Computed values

compound	symmetry	method	remark	result
Pr3NbO4Cl6	P63/m	HSE06	4f levels left out	computed direct band gap 4.50 eV
K2AgUSe4	P2/m	r2SCAN+rVV10	-	formation energy from the elements -1.2 eV per atom
NaAsF6	Fm-3m	r2SCAN	-	band gap pressure coefficient 70.6 meV/GPa; computed volume deformation potential of the band gap a_V -1.81 eV; computed dE_g^dir/d ln V -1.81 eV; B 25.6 GPa
Sr6Sn2N	P-3m1	r2SCAN	-	per-atom electron population of the occupied Sn(5s) states 1.7; centroid of the occupied Sn 5s PDOS (E_VBM = 0) -6.44 eV; per-atom electron population of the occupied Sn(5p) states 4.4; centroid of the occupied Sn 5p PDOS (E_VBM = 0) -1.01 eV; per-atom electron population of the occupied N(2p) states 4.9; centroid of the occupied N 2p PDOS (E_VBM = 0) -2.09 eV
NaMgSbTe3	P21/m	r2SCAN+rVV10	-	formation energy from the elements -0.6 eV per atom
Mg3ZnAl3Ge2	P-62m	r2SCAN	-	formation energy from the elements -0.1 eV per atom
KLaMo2O8	P-3m1	r2SCAN	-	mean K Bader volume 20.6 Å³; mean La Bader volume 19.9 Å³; mean Mo Bader volume 11.4 Å³; mean O Bader volume 20.2 Å³
C11H17NO2	P21	r2SCAN+rVV10 shifted to the HSE06 gap	-	long-wavelength index of refraction 1.68; high-frequency dielectric constant 2.81; refractive index n (λ = 589 nm) 1.70; birefringence Δn at long wavelengths 0.141; birefringence (λ = 589 nm) 0.157; reciprocal dispersive power 34
RbSbF5	P1	r2SCAN	-	distance to the convex hull 29 meV atom⁻¹; cohesive energy E_c 3.84 eV per atom; ρ 3.96 g/cm3; SOC-corrected formation energy -2.732 eV per atom
Hf5B6	Cmmm	r2SCAN	-	plasma frequency ω_p 4.25 eV; RMS Fermi velocity 5.26 ×10⁵ m/s; resistivity–mean free path product (ρλ) 14.9 ×10⁻¹⁶ Ω m²; smallest intraband plasma frequency 2.80 eV; plasma frequency along the direction where it is highest 6.02 eV; ρλ product along the best axis 7.60 ×10⁻¹⁶ Ω m²
Y2Ni5C3	P4/mbm	r2SCAN	-	interband ε_2 averaged over 800–2500 nm 33
BaAg2Se2	C2/c	r2SCAN+rVV10	-	stiffness matrix element C46 -1.5 GPa